Computed values

[HSE06 + spin-orbit coupling] olivine-type Mg2SiS4, free holes: Seebeck coefficient at 600 K (doping 1e+18 per cm³) = 611 μV/K, Seebeck coefficient at 600 K (doping 1e+19 per cm³) = 414 μV/K, Seebeck coefficient at 600 K (doping 1e+20 per cm³) = 229 μV/K, Seebeck coefficient at 600 K (doping 1e+21 per cm³) = 110 μV/K
[DFT-r2SCAN] hexagonal PuH3 (P63/mmc) (remark: has imaginary modes): most imaginary phonon frequency = -150 cm-1, highest phonon frequency = 1409 cm-1, highest longitudinal phonon frequency at gamma = 1409 cm-1